Calculated properties

HSE06 run on Hg6SeTe5 [Pm], V_Te^{×} center (site 2 of 5), 24-site supercell, all Δμ = 0 relative to the elemental phases (remark: doubtful: it includes the strain energy of another functional's geometry) finished: E_form = 1.4 eV
LDA run on AgNiTe2 [R-3m], Co_Ag center, 1/7 substitution finished: DOS within ~0.4 eV of EF = 0.579 states/eV per atom
PBEsol run on PbClBr [Pnma], Bi substituting for Pb, 1 in 8 (remark: doubtful: it relaxed to a cell whose proportions differ from the given one's by over 8%) finished: net magnetic moment of the simulation cell (spin only) = 1 μB, largest atomic spin magnetic moment = 0.356 μB
PBEsol run on ScZr4Co5 [P4/mmm] finished: DOS within ~0.2 eV of EF = 0.883 states/eV per atom, spin polarization near the Fermi level = 1.64 %, Hill shear modulus = 44.54 GPa, modulus of elasticity (Hill average) = 120.4 GPa, elastic constant C11 = 198.8 GPa, elastic constant C12 = 101.7 GPa